{"formula": "4H-silicon carbide", "case": "silicon divacancy (V_Si–V_Si)", "xc": "HSE", "remark": "v_Si–v_Si(-1) can rearrange into a lower defect; the host may rearrange around v_Si–v_Si(-1); another spin is within 0.1 eV", "total spin moment for q = -1 [μB]": 3}
{"formula": "monoclinic hafnium dioxide", "sg": "P2₁/c, no. 14", "case": "Sr at the Hf position adjacent to La at the Hf position (Sr_Hf–La_Hf)", "xc": "HSE", "total spin moment for q = -3 [μB]": 0}